DFT results

ωB97M-V//ωB97X-D3(BJ) gives the gas-phase dissociative ionization e⁻ + BCl2(dmae) → BCl(dmae) + Cl⁺ + 2 e⁻ (dmae: 2-dimethylaminoethoxo) (remark: not checked against measurements) a thermochemical threshold Eth(0 K) of 18.25 eV. ωB97M-V//r2SCAN+rVV10 gives the reaction [C11H19O2]* + Mo(CO)6 → [C11H19O2]Mo(CO)5* + CO at a full inhibitor layer of 2,2,6,6-tetramethyl-3,5-heptanedione (enol) (bound by Hthd + NH2* → C11H19O2* + NH3; 1.7 per nm²) on amorphous Si3N4 film surface with NH2 and NH site densities of 4.3 and 4.3 nm⁻², respectively (1.16 nm² of surface per supercell) (remark: not checked against measurements; its edge-sharing tetrahedra may be unusually reactive; one patch of a glass that a learned potential made; the slab has a lower form) a TS energy relative to separated reactants of 1.48 eV, an ETS − EIS, with the adsorbed state as initial state (IS) of 1.98 eV, a reaction energy from the separated reactants to the adsorbed products of 1.06 eV and a reaction energy to the fully separated products, referenced to the separated reactants of 1.08 eV.